DFT results

Li2Bi2O2SSe in P4mm
functional: r2SCAN+D3(BJ)
ΔH_f: -1.28 eV/atom

PdIn2 in I4/mcm
functional: r2SCAN meta-GGA
ΔH_f: -0.44 eV/atom

Au2PBi in I-42d
functional: PET-OMAD-S (machine-learned potential)
ΔH_f: 0.08 eV/atom

ordered LaAs0.8Sb0.2 in R-3m
functional: MS0
remark: doubtful: it includes the strain energy of another functional's geometry
ΔH_f: -1.59 eV/atom

La5InSe4 in I4/m
functional: HSE06 hybrid DFT
remark: doubtful: it includes the strain energy of another functional's geometry
ΔH_f: -1.89 eV/atom

Pb2Sn3O8 in C2/m
functional: DFT (PBEsol)
ΔH_f: -1.58 eV/atom

SrAuO2 in C2/m
functional: MACE-MPA-0 (machine-learned potential)
ΔH_f: -1.64 eV/atom

RbCuGaF6 in P312
functional: r2SCAN meta-GGA
ΔH_f: -2.58 eV/atom

Ti2VAu in P4/mmm
functional: DFT (PBEsol)
ΔH_f: -0.27 eV/atom

LaTlSeTe in P-6m2
functional: DFT (PBEsol)
ΔH_f: -1.22 eV/atom

RbLi2CrO4 in I-42m, FM state
functional: RPA@r2SCAN
remark: doubtful: it includes the strain energy of another functional's geometry
ΔH_f: -2.04 eV/atom

Sr3PbH2 in Cmcm
functional: r2SCAN meta-GGA
ΔH_f: -0.70 eV/atom